Computed values

AgCuMgSnTe4 (No. 82), +1% uniaxial deformation along [001]
functional: HSE06
V/N: 32 Å³/atom

Ga2AlPAs2 (Imm2)
functional: PBEsol
electron effective mass m*: 0.09 m_e

Pb2CrO4 (lead chromium oxide) (No. 139)
functional: HISS
lowest zone-center optical phonon frequency (negative if imaginary): -71.67 cm^-1

Sn2Si3C4Ge (R3m), at 6 GPa
functional: PBEsol
remark: without LO-TO splitting
ω_max(Γ): 854 cm^-1